Compound; Symmetry; Functional; Calculated bandgap energy [eV]
BaMgTaN3; Cmcm; r2SCAN; 1.98
K2Hg(SO4)2; R-3m; HSE06; 3.31